First-principles data

β-silicon nitride, pair made of a Mg substitutional on Si and a Ti substitutional on Si (Mg<sub>Si</sub>–Ti<sub>Si</sub>), charge -2, C1 symmetry, local vibrational mode: the highest of 4, mostly of atoms other than the defect's Mg | RPBE at r²SCAN's lattice | mode frequency (harmonic) 1195 1/cm
silicon-I, pair made of a S substitutional and O at an interstitial site (S<sub>Si</sub>–O<sub>i</sub>), charge 0, Cs symmetry, local vibrational mode: the highest of 2, an asymmetric Si-O-Si stretch | HSE06 at r²SCAN's lattice | harmonic vibrational frequency (64-site supercell, single k-point) 940 1/cm
(101) surface of α-cristobalite SiO<sub>2</sub> with 4.9 Q³ silanols/nm², band of the rock of CH3 bonded to N (mixed with the antisymmetric deformation of CH3 bonded to N; N-C stretch of CH3 bonded to N; the highest in wavenumber of 3 such; one mode per cell) at the reacting site after the step O-Hf(C5H5)(NMe2)2* → O-HfH(C5H5)(NMe2)* + MeN=CH2 (earlier: HfCp(NMe2)3 binds at O-H and loses NMe2 as HNMe2), computational cell 1.6 nm² in area | DFT-PBEsol (remark: such values missed their lab check in r2SCAN+rVV10; the product may have lower forms) | harmonic normal-mode frequency 1251 1/cm
hydroxylated α-Al2O3(0001), with 15.3 bridging OH per nm², band of the antisymmetric Mo-F stretch of F bonded to Mo (the lower in wavenumber of 2 such; 2 modes per cell) at the reacting site after the step O-MoF5* + H2O → O-MoF4(OH)* + HF (earlier: MoF6 binds at O-H and loses F as HF), 1.4 nm² cell | rev-vdW-DF2 (remark: such values missed their lab check in r2SCAN+rVV10; the product may have lower forms; less sure, as it couples to atoms that were held) | intensity-weighted average harmonic wavenumber 549 1/cm
hydroxylated (-111) surface of monoclinic HfO<sub>2</sub> with 2.3 terminal OH/nm² and 2.3 bridging OH/nm², band of the Hf-O stretch of O bonded to C and Hf (mixed with the antisymmetric Hf-O stretch of O bonded to C and two Hf; one mode per cell) at the reacting site after the step O-H* + Hf(OMe)4 → O-Hf(OMe)3* + MeOH, computational cell 1.3 nm² in area | rev-vdW-DF2 (remark: such values missed their lab check in r2SCAN+rVV10; the product may have lower forms) | harmonic normal-mode frequency 471 1/cm